Calculated properties

- bare GaN(10-10), band of the antisymmetric Ga-N stretch of N bonded to three Ga and Mo (mixed with the Ga-N stretch of N bonded to three Ga and Mo; the 2nd highest in wavenumber of 3 such; one mode per cell) at the reacting site after the step MoO2Cl2 → MoO2Cl* + Cl*, 1.0 nm² cell: PBEsol (remark: the product may have lower forms) harmonic wavenumber 524 1/cm
- theta-Al2O3 (C2/m), Hf on Al's site next to interstitial H, charge -2, Cs symmetry, local vibrational mode: the 2nd highest of 3: RPBE at r²SCAN's lattice vibrational wavenumber in the harmonic approximation using a cell with 100 sites and a single k point 1458 1/cm
- Ge(100)-p(2×2) (clean, buckled dimers), band of the antisymmetric deformation of CH3 bonded to N (mixed with the umbrella of CH3 bonded to N; 16 modes per cell) at the reacting site after the step Hf(NMe2)4 → Hf(NMe2)3* + NMe2*, computational cell 1.3 nm² in area: r²SCAN+rVV10 (remark: the product may have lower forms) ω$_{harm}$ (intensity-weighted mean) 1458 1/cm, ω$_{harm}$ (D in place of H) 1051 1/cm
- pristine Mo(110) slab, band of the in-plane vibration of H bonded to three Mo (mixed with the up-and-down vibration of H bonded to three Mo; the higher in wavenumber of 2 such; one mode per cell) at the reacting site after the step aniline → NHPh* + H* (aniline dissociates at a bond to H), computational cell 1.1 nm² in area: r²SCAN+rVV10 (remark: such values missed their lab check in r2SCAN+rVV10; the product may have lower forms) harmonic wavenumber 860 1/cm, ω$_{harm}$ (D in place of H) 607 1/cm
- Si0.5Ge0.5(100), with OH on each dimer's Si and H on its Ge, on alternate sides of the row, band of the rock of CH3 bonded to N (the 3rd highest in wavenumber of 3 such; 6 modes per cell) at the reacting site after the step O-H* + Hf(NMe2)4 → O-Hf(NMe2)3* + HNMe2, 1.2 nm² cell: PBEsol (remark: one random arrangement of the alloy; the product may have lower forms) ω$_{harm}$ (intensity-weighted mean) 1041 1/cm
- a-InGaZnO$_4$ surface at a coverage of 6.9 OH/nm², band of the scissor of CH2 bonded to C and N (mixed with the antisymmetric deformation of CH3 bonded to C; 2 modes per cell) at the reacting site before the step O-H* + O-SiH2(NEt2)* → (O)2SiH2* + HNEt2 (earlier: SiH2(NEt2)2 binds at O-H and loses NEt2 as HNEt2), computational cell 1.2 nm² in area: PBEsol (remark: such values missed their lab check in r2SCAN+rVV10; one small patch, and a learned potential made the glass) ω$_{harm}$ (intensity-weighted mean) 1425 1/cm
- α-cristobalite SiO$_2$(101) slab bearing 4.9 single silanols (≡Si-OH) per square nanometer of surface, band of the bend of CH bonded to two C and Ru (the 2nd highest in wavenumber of 5 such; one mode per cell) at the reacting site before the step O-Ru(C5H5)* + HCOOH → O-Ru(O2CH)* + CpH (earlier: RuCp2 binds at O-H and loses Cp as CpH), computational cell 1.6 nm² in area: PBEsol (remark: such values missed their lab check in r2SCAN+rVV10) harmonic wavenumber 1213 1/cm
- 2H-tungsten diselenide (P6$_3$/mmc), N$_{Se}$, 2H polytype, at the measured lattice, charge -1, C3v symmetry, local vibrational mode: the 2nd highest of 3, mainly a stretch of W-N, degenerate: r²SCAN harmonic wavenumber 573 1/cm, harmonic vibrational frequency with the defect's ¹⁴N replaced by ¹⁵N 554 1/cm
- pristine Ru(0001) slab, band of the in-plane vibration of H bonded to three Ru (mixed with the up-and-down vibration of H bonded to three Ru; the higher in wavenumber of 2 such; one mode per cell) at the reacting site before the step SiH3* → SiH2* + H* (earlier: SiH4 dissociates at its bond to H), computational cell 1.0 nm² in area: r²SCAN+rVV10 (remark: such values missed their lab check in r2SCAN+rVV10; other bonds also changed, which the equation doesn't show) harmonic wavenumber 758 1/cm, ω$_{harm}$ (D in place of H) 536 1/cm
- gallium(III) arsenide (GaAs), Be$_{Ga}$-O$_{As}$ complex, charge 0, C3v symmetry, local vibrational mode: the 2nd highest of 3, 2-fold degenerate: PBEsol at r²SCAN's lattice vibrational wavenumber in the harmonic approximation using a cell with 64 sites and a single k point 391 1/cm
- ($\bar{1}$11) facet of monoclinic HfO$_2$ hydroxylated to 2.3 terminal and 2.3 bridging OH sites per nm², band of the bend of OH bonded to two Hf (the highest in wavenumber of 4 such; one mode per cell) at the reacting site after the step O-H* + Si(nPr)Cl3 → O-Si(nPr)Cl2* + HCl, computational cell 1.3 nm² in area: r²SCAN+rVV10 (remark: such values missed their lab check in r2SCAN+rVV10; the product may have lower forms) harmonic wavenumber 1034 1/cm, ω$_{harm}$ (D in place of H) 756 1/cm
- β-Si3N4(0001) with 6.0 NH2 and 6.0 NH per nm², band of the Si-N stretch of NH2 bonded to Hf and Si (3 modes per cell) at the reacting site after the step N-H* + HfI4 → N-HfI3* + HI, 1.5 nm² cell: r²SCAN+rVV10 (remark: such values missed their lab check in r2SCAN+rVV10; the product may have lower forms) ω$_{harm}$ (intensity-weighted mean) 815 1/cm, ω$_{harm}$ (D in place of H) 791 1/cm
- C (Fd-3m), interstitial C next to interstitial H, charge 0, Cs symmetry, local vibrational mode: the 6th highest of 7, an asymmetric C-C-C stretch: r²SCAN harmonic wavenumber 1487 1/cm, harmonic frequency with ¹³C substituted for ¹²C at the defect C atom 1460 1/cm
- bare W(110), band of the rock of CH3 bonded to C (4 modes per cell) at the reacting site after the step Ru(dmbd)(CO)3 → Ru(dmbd)(CO)2* + CO* (dmbd = 2,3-dimethylbutadiene), 1.1 nm² cell: rev-vdW-DF2 (remark: such values missed their lab check in r2SCAN+rVV10; the product may have lower forms) ω$_{harm}$ (intensity-weighted mean) 994 1/cm
- clean 2×1-reconstructed Si(001) surface, band of the bend of OH bonded to Si (mixed with the Si-O stretch of OH bonded to Si; one mode per cell) at the reacting site after the step H2O(g) → OH* + H* (at the two atoms of one dimer (bare Si and bare Si)), computational cell 2.4 nm² in area: r²SCAN+rVV10 (remark: the product may have lower forms) harmonic wavenumber 797 1/cm, ω$_{harm}$ (D in place of H) 625 1/cm
- pristine Rh(111) slab, band of the bend of NH bonded to N and two Rh (the lower in wavenumber of 2 such; one mode per cell) at the reacting site after the step N2H4 → NHNH2* + H* (N2H4 dissociates at a bond to H), computational cell 1.0 nm² in area: rev-vdW-DF2 (remark: such values missed their lab check in r2SCAN+rVV10; the product may have lower forms) harmonic wavenumber 656 1/cm
- bixbyite indium sesquioxide (Ia$\bar{3}$), O$_{i}$-O$_{i}$ complex, charge -2, C1 symmetry, local vibrational mode: the 3rd highest of 5: HSE06 at r²SCAN's lattice (remark: its lab check passed, but had no case like this) vibrational wavenumber in the harmonic approximation using a cell with 80 sites and a single k point 713 1/cm
- pristine Al(111) slab, band of the antisymmetric N-C stretch of CH3 bonded to N (mixed with the rock of CH3 bonded to N; the higher in wavenumber of 2 such; one mode per cell) at the reacting site before the step SiMe3* → SiMe2* + Me* (earlier: SiMe3(NMe2) dissociates at its bond to NMe2), computational cell 1.1 nm² in area: PBEsol (remark: such values missed their lab check in r2SCAN+rVV10) harmonic wavenumber 1110 1/cm
- bare MgO(100) surface, band of the umbrella of CH3 bonded to Mg and Si (one mode per cell) at the reacting site after the step SiMe3(NMe2) → SiMe3* + NMe2*, computational cell 1.4 nm² in area: rev-vdW-DF2 (remark: such values missed their lab check in r2SCAN+rVV10; the product may have lower forms) harmonic wavenumber 1214 1/cm
- bare Si$_{0.25}$Ge$_{0.75}$(001)-2×1, band of the symmetric P-H stretch of PH2 bonded to Si (one mode per cell) at the reacting site after the step PH3(g) → PH2* + H* (at the two atoms of one dimer (bare Si and bare Si)), computational cell 2.5 nm² in area: rev-vdW-DF2 (remark: the product may have lower forms) harmonic wavenumber 2255 1/cm
- β-gallia, Mg$_{Ga}$-N$_{O}$ complex, charge +3, at a 6-fold site of Ga and a 3-fold site of O, C1 symmetry, local vibrational mode: the 2nd highest of 2, an asymmetric O-N-O stretch: RPBE at r²SCAN's lattice (remark: its lab check passed, but had no case like this) harmonic wavenumber 936 1/cm
- zincblende boron arsenide, H$_{i}$, charge -1, C3v symmetry, local vibrational mode: the highest of 4, mainly a stretch of B-H: r²SCAN harmonic wavenumber 2417 1/cm, vibrational wavenumber in the harmonic approximation using a cell with 64 sites and a single k point 2385 1/cm, harmonic wavenumber with deuterium substituted for the hydrogen atom of the defect 1761 1/cm, mode frequency in the harmonic approximation with boron-10 substituted for one boron-11 atom 1.20 Å from the defect's hydrogen 2424 1/cm
- cubic Y2O3 (Ia-3), Si on Y's site next to Si on Y's site, charge +2, C1 symmetry, local vibrational mode: the 6th highest of 8, mainly a stretch of O-Si: r²SCAN (remark: its lab check passed, but had no case like this) harmonic wavenumber 761 1/cm, harmonic vibrational frequency ω after ²⁸Si-to-³⁰Si isotopic substitution of the defect's two Si atoms 754 1/cm
- 4H-silicon carbide, pair made of vanadium substituting for silicon and a hydrogen interstitial, 4H polytype, charge -1, nearly C3v symmetry, local vibrational mode: the highest of 3, mainly a stretch of V-H: HSE06 at r²SCAN's lattice harmonic wavenumber 1808 1/cm
- alpha-quartz germanium oxide (P3$_1$21), P$_{Ge}$, charge +1, C2 symmetry, local vibrational mode: the 5th highest of 9, in a phonon gap: r²SCAN (remark: its lab check passed, but had no case like this) harmonic wavenumber 665 1/cm
- bare InAs(110) surface, band of the In-N stretch of N bonded to two C and In (mixed with the skeletal bend at N bonded to two C and In; one mode per cell) at the reacting site after the step SiMe3(NMe2) → SiMe3* + NMe2*, computational cell 1.6 nm² in area: r²SCAN+rVV10 (remark: the product may have lower forms) harmonic wavenumber 498 1/cm, ω$_{harm}$ (D in place of H) 440 1/cm
- ($\bar{1}$11) facet of monoclinic ZrO$_2$ hydroxylated to 4.5 bridging OH sites per nm², band of the O-H stretch of OH bonded to Hf and two Zr (one mode per cell) at the reacting site before the step O-H* + O-HfCl3* → (O)2HfCl2* + HCl (earlier: HfCl4 binds at O-H and loses Cl as HCl), computational cell 1.3 nm² in area: r²SCAN+rVV10 (remark: such values missed their lab check in r2SCAN+rVV10) harmonic wavenumber 3721 1/cm, anharmonicity-corrected wavenumber (Morse model) 3534 1/cm, ω$_{harm}$ (D in place of H) 2707 1/cm
- AlN(10$\bar{1}$0) fully covered with Al–OH and N–H groups (one adsorbate per top-layer Al or N), band of the Al-O stretch of OH bonded to Al and Hf (one mode per cell) at the reacting site after the step O-H* + HfCl4 → O-HfCl3* + HCl, computational cell 0.9 nm² in area: rev-vdW-DF2 (remark: the product may have lower forms) harmonic wavenumber 691 1/cm